compound & symmetry & experimental value & method & result \\
\hline
Pb₂SnGeS₅ & Cmc2₁ & - & r2SCAN+rVV10 & mean Bader charge (Pb) 1.10 e; mean Bader charge (Sn) 1.06 e; mean Bader charge (Ge) 1.32 e; mean Bader charge (S) -0.92 e \\
MgCrPd6 & P4/mmm & - & DFT-r2SCAN & nearest neighbours (Cr–Pd) 2.74 Å; nearest neighbours (Pd–Pd) 2.74 Å; nearest neighbours (Mg–Pd) 2.76 Å \\
Ta₃Fe & P4/mmm & - & DFT-r2SCAN & absorption of a small sphere in water (400 to 700 nm) 13 μm²/μm³; absorption of a small sphere in water (700 to 1350 nm) 4.0 μm²/μm³ \\
Ba₂ZnO₃ & C2/c & - & DFT-r2SCAN & quadrupole coupling size (Zn) 55.4 MHz; highest NQR line (Zn) 16.5 MHz \\
RbScGeTe₃ & P2₁/m & - & DFT-r2SCAN & r2SCAN gap without the coupling 0.95 eV \\
PdRhO2 & R-3m & - & DFT-r2SCAN & electrons per atom (filled shells, Pd 4d) 8.9; band centre from the Fermi level (filled shells, Pd 4d) -2.30 eV; electrons per atom (filled shells, Rh 4d) 7.3; band centre from the Fermi level (filled shells, Rh 4d) -2.91 eV; electrons per atom (filled shells, O 2p) 4.9; band centre from the Fermi level (filled shells, O 2p) -5.73 eV \\
La₄PtGa & P2₁/m & - & DFT-r2SCAN & net spin moment (with spin-orbit coupling) 0.48 μB per formula unit \\
FeWO₄ (iron tungstate) & Cmmm & FeWO4 (ferberite): refractive index 2.4 (at 671 nm, Li line); FeWO4 (ferberite, P2/c): refractive index 2.4 (at 671 nm) & r2SCAN+U shifted to the HSE06 gap & refractive index at 589 nm (along a) 2.90; refractive index at 589 nm (along b) 2.87; refractive index at 589 nm (along c) 2.71 \\
NaMg₂RuH₇ & P6₃/mmc & - & r2SCAN shifted to the HSE06 gap & refractive index at long wavelengths 1.95; electronic permittivity 3.81; refractive index at 589 nm 2.00; birefringence at long wavelengths 0.084; birefringence at 589 nm 0.092; Abbe number 30 \\
Sc₄Ir₂Ag & R-3m & - & DFT-r2SCAN & mean interband ε2 from 800 to 2500 nm 22 \\
YbNiC2 & Amm2 & - & DFT-r2SCAN & magnetisation 0.086 T; spin polarisation at Fermi level -83 % \\
K2MoO2S2 & C2/c & - & r2SCAN+rVV10 & bulk modulus 22 GPa \\
PtSnO₄ & P2/m & - & DFT-r2SCAN & electron density of states mass 0.52 m_e; effective density of conduction states at 300 K 9.3e+18 per cm³; distance to the next conduction band 2.79 eV; hole mass 1.8 m_e; hole density of states mass 2.4 m_e; effective density of valence states at 300 K 9.1e+19 per cm³ \\
Pd₂Au₃Sn₂ & C2/m & - & DFT-r2SCAN & states at Fermi level with spin-orbit coupling 0.31 per eV per atom \\
Ca₂Pd₃Bi₂ & C2/m & - & DFT-r2SCAN & volume 23 Å³/atom \\
C16H18O2 & Fdd2 & - & r2SCAN+rVV10 shifted to the HSE06 gap & refractive index at 589 nm (along a) 1.92; refractive index at 589 nm (along b) 1.65; refractive index at 589 nm (along c) 1.81 \\
BaCaMg & Imma & - & DFT-r2SCAN & elastic constant (C11) 25.5 GPa; elastic constant (C12) 10.3 GPa; elastic constant (C13) 10.4 GPa; elastic constant (C22) 27.3 GPa; elastic constant (C23) 12.6 GPa; elastic constant (C33) 27.7 GPa \\
Ba3(BO3)(PO4) & P63mc & - & DFT-r2SCAN & mean Bader basin volume (Ba) 24.0 Å³; mean Bader basin volume (B) 1.8 Å³; mean Bader basin volume (P) 2.8 Å³; mean Bader basin volume (O) 16.3 Å³ \\
Li₄NiPtO₆ & C2 & - & r2SCAN+U & mean Bader charge (Li) 0.90 e; mean Bader charge (Ni) 1.51 e; mean Bader charge (Pt) 1.58 e; mean Bader charge (O) -1.12 e \\
Sc₅Mg₂Pd₂Ag & P4/mbm & - & DFT-r2SCAN & resistivity times mean free path along worst axis 27.8 ×10⁻¹⁶ Ω m² \\
Hg2Te2O7 & C2/c & - & DFT-r2SCAN & hole mass (at 2° from [101]) 5.5 m_e; hole mass (along [10−1]) 10 m_e; hole mass (along b) 10 m_e \\
Cu₃Ag & P4/nmm & - & DFT-r2SCAN & mean Bader basin volume (Cu) 12.0 Å³; mean Bader basin volume (Ag) 15.8 Å³ \\
ZrTiAg₄ & P4/mmm & - & DFT-r2SCAN & magnetisation 0.026 T; spin polarisation at Fermi level 15 % \\
C4H9CaCl2N3O11 & P-1 & - & r2SCAN+rVV10 & electrons per atom (filled shells, C 2p) 2.4; band centre from the valence band top (filled shells, C 2p) -5.52 eV; electrons per atom (filled shells, O 2p) 4.8; band centre from the valence band top (filled shells, O 2p) -3.84 eV; electrons per atom (filled shells, N 2p) 3.9; band centre from the valence band top (filled shells, N 2p) -5.09 eV \\
Sc₆Rh₅Au & Cmmm & - & DFT-r2SCAN & absorption of a small sphere in water (400 to 700 nm) 23 μm²/μm³; absorption of a small sphere in water (700 to 1350 nm) 6.5 μm²/μm³ \\
CuAu-ordered InGaP₂ & P-4m2 & - & DFT-r2SCAN & mean Bader charge (In) 0.95 e; mean Bader charge (Ga) 0.92 e; mean Bader charge (P) -0.94 e \\
TiRhPd₂ & P4/mmm & - & DFT-r2SCAN & states at the Fermi level 0.84 per eV per atom \\
NiHCl₄ & P-1 & - & DFT-HSE06 & calculated band gap 3.0 eV \\
CeFe₂Al₁₀ & Cmcm & - & DFT-r2SCAN & bulk modulus 96 GPa \\
Cs₂SrAs₂O₆ & R-3m & - & r2SCAN shifted to the HSE06 gap & onset of direct absorption at 1 per μm 5.08 eV; calculated onset above band gap 0.02 eV; onset of direct absorption at 10 per μm 5.54 eV; direct absorption at 589 nm 0.00 per μm; efficiency of an ideal solar cell 0.5 μm thick by direct absorption 0.0 % \\
Ag₃ZrCl₂F₆ & C2/m & - & DFT-r2SCAN & site moments (Cl) 0.12 μB \\
MgNi4Al3 & P4/mmm & - & DFT-r2SCAN & reflectance (450 nm) 50 %; reflectance (550 nm) 40 %; reflectance (633 nm) 43 %; reflectance (650 nm) 45 % \\